DFT results

GGA-PBEsol run on RuAl (space group Pm-3m), atomic Cl_ads on the (110) face, stepped (5 4 -1) surface, unreconstructed, step direction [1-11], 10.9 Å terrace width, Cl at the step site with 10.3 Å of step per Cl, bonded to 1 Al and 1 Ru on the terrace and 1 Ru on the step edge (remark: not checked against measurements; on a coarse k-mesh; may be a saddle) finished: energy above its best site at the step = 0.24 eV
GGA-PBEsol run on TiN (space group Fm-3m), atomic O_ads on the (100) face, stepped (501) surface, unreconstructed, step direction [010], 10.5 Å terrace width, O at the step site with 8.4 Å of step per O, bonded to 1 N and 1 Ti on the terrace and 1 Ti on the step edge (remark: not checked against measurements; on a coarse k-mesh; may be a saddle) finished: energy above its best site at the step = 3.48 eV